Crystal, Space group, System, Theory, Theoretical band gap [eV]
V5Ru2Fe, I4/mmm, "(100) surface, 8.3 Å film", HSE06 hybrid DFT, 0.0
Sc3Hf4Zr4, Immm, "(001) surface, 17.4 Å film", HSE03, 0.0